## WTiMo2S8 (No. 44), uniaxial strain ∥ [001]: +2.4%
r2SCAN+D3(BJ) results
average DOS within approximately ±0.4 eV of the Fermi level: 0.252 states/eV per atom
elastic strain energy: 6.151 meV atom⁻¹
stress along the uniaxial loading direction (positive for tension): 4.648 GPa

## NbCoGe (Pnma), +1.5% uniaxial strain along [001]
PBEsol results
average DOS within approximately ±0.4 eV of the Fermi level: 0.623 states/eV per atom
elastic strain energy: 2.310 meV atom⁻¹
stress along the uniaxial loading direction (positive for tension): 3.638 GPa

## CaAs (No. 189)
LDA results
average DOS within approximately ±0.4 eV of the Fermi level: 0.147 states/eV per atom

## Zr2TiCo2Si3 (No. 36), under biaxial strain of -1% in the (001) plane
BEEF-vdW results
average DOS within approximately ±0.4 eV of the Fermi level: 0.790 states/eV per atom

## VSeTe (No. 164), at the lattice parameters of MoSeTe
rev-vdW-DF2 results
average DOS within approximately ±0.4 eV of the Fermi level: 0.652 states/eV per atom
spin polarisation in the vicinity of the Fermi level: -18.38 %
maximum local spin moment: 0.886 Bohr magnetons

## BaCrV2O8 (P-3m1), on the lattice of BaMoV2O8
r²SCAN results
average DOS within approximately ±0.4 eV of the Fermi level: 0.282 states/eV per atom
spin polarisation in the vicinity of the Fermi level: 98.51 %
maximum local spin moment: 2.091 Bohr magnetons

## NpSn3 (Pm-3m)
HSE06 results
average DOS within approximately ±0.4 eV of the Fermi level: 0.513 states/eV per atom
maximum local spin moment: 3.975 Bohr magnetons
observed: ordered moment 0.3 μB (AuCu3 type, for Np, Mössbauer resonance)

## TaTiRu10 (No. 47)
LDA results
average DOS within approximately ±0.4 eV of the Fermi level: 1.038 states/eV per atom